Simulation summary

Q: What does G0W0@r²SCAN give for mercurous tungstate (Hg2WO4) (C2/c) (gap: G0W0, wavelength: 589, thickness: 500)?
A: The calculated G0W0 band gap used for the scissor correction of the spectrum is 3.43 eV.

Task: estimate the r²SCAN+rVV10 result for SrGe2 (Pnma).
Answer: mass density 4.85 g cm⁻³, ΔE vs. competing phases 24 meV/atom and atomisation energy per atom 3.93 eV/atom

Q: What does r²SCAN give for Ce3Pt8Au (R3m)?
A: The enthalpy of formation is -1.0 eV/atom.

Task: estimate the r²SCAN result for Pt3Au2 (R-3m).
Answer: √⟨v_F²⟩ 5.03 10⁵ m/s, Drude plasma frequency for E ∥ a 6.59 eV, unscreened plasma frequency along b 6.59 eV and ωp (E ∥ c) 5.29 eV

Q: What does DFT (r²SCAN) give for CrTiTaO6 (P42nm) (start: r²SCAN)?
A: The starting DFT (r2SCAN) gap for G0W0 is 1.81 eV.

Q: What does HSE give for brownmillerite dicalcium aluminate?
A: The a-axis lattice thermal conductivity at 300 K (BTE, HSE06) is 4.52 W/mK, the κL along b at 300 K (BTE, HSE06) is 5.29 W/mK, the lattice thermal cond. κ_latt ∥ c (T = 300 K, HSE06, Boltzmann eq.) is 6.07 W/mK, the phonon mean free path at which the normalized cumulative κL reaches 0.5 (BTE with HSE06, T = 300 K) is 30.8 nm, the isotropic average of κl at 300 K in the absence of isotopic disorder (HSE06 Boltzmann transport calculation) is 5.30 W/mK and the four-phonon scattering fraction for heat-carrying phonons at 300 K (BTE, HSE06) is 9.2 %.

Q: What does HSE give for Cd4Ta2O9 (P-3c1)?
A: The volume per atom is 13 Å^3/atom.

Q: What does r²SCAN+U give for Li4CrCl6F (R3) (remark: the magnetic order is undecided)?
A: The largest local moment is 2.75 Bohr magnetons, the Js is 0.00 T and the FM stabilisation energy against the most favourable competing order is 0.0 meV per magnetic atom.

Q: What does HSE give for Ti3Sn7O20 (Cmmm)?
A: The calculated energy gap is 3.7 eV.

Q: What does perturbation theory (r²SCAN) give for ilmenite TiSnO3?
A: The electronic dielectric constant supplied to AMSET is 5.7.

Task: estimate the r²SCAN result for Cs3Bi4 (Immm).
Answer: calculated energy gap 0.0 eV

Q: What does HSE06+D3 give for Cu2SiS3 (Cmc2_1)?
A: The volume per atom is 17 Å^3/atom.

Q: What does HSE give for BaMnPF (P4/nmm) (wavelength: 248)?
A: The 248 nm refractive index calculated with the HSE06 hybrid functional is 2.09 and the double refraction at 248 nm calculated from HSE06 hybrid-functional bands is 0.601.

Task: estimate the r²SCAN+rVV10 result for NaCaTiTaO6 (Pc).
Answer: mass density 5.69 g cm⁻³, ΔE vs. competing phases 12 meV/atom and atomisation energy per atom 6.58 eV/atom

Q: What does r²SCAN give for YRh3P (I4mm)?
A: The enthalpy of formation is -1.0 eV/atom.

Task: estimate the r²SCAN result for Ti3AlO (Cmcm).
Answer: enthalpy of formation -1.3 eV/atom

Task: estimate the r²SCAN result for AgScSeS (P3m1).
Answer: rigidity modulus 19 GPa and E 52 GPa

Q: What does phonons at Γ and the response to a field (r²SCAN) give for MgGe2O3 (Pnma)?
A: The static dielectric constant εs (AMSET input) is 54.0 and the effective phonon energy for polar optical scattering is 47 meV.

Q: What does r²SCAN, from the optical spectrum give for Ta2Ru (I4/mmm)?
A: The free-carrier plasma frequency ωp is 5.73 eV.

Q: What does r²SCAN give for the (010) surface of Cu2AsS3 (Cmc2_1)?
A: The surface energy is 0.1 J m-2.

Q: What does a fit to the RPA's screening (on r²SCAN's bands) give for BiAl2S4 (P4/nnc)?
A: The inverse screening radius is 1.18 Å⁻¹.

Q: What does r²SCAN give for W2NiP3 (C2/m)?
A: The net magnetic moment μ is 0.0 μB/atom.

Q: What does r²SCAN, with independent particles give for Hf2GeN (P6_3/mmc)?
A: The k (film, λ = 365 nm) is 2.96 and the Re(ñ) of the film at 365 nm is 2.30.

Task: estimate the r²SCAN result for Th2Cu7Ga3 (P2/m).
Answer: volume per atom 16 Å^3/atom